{"formula": "Al4SeS3Cl4", "sg": "P1", "xc": "rMS-RPBEl", "remark": "doubtful: it includes the strain energy of another functional's geometry", "formation energy [eV per atom]": -1.2}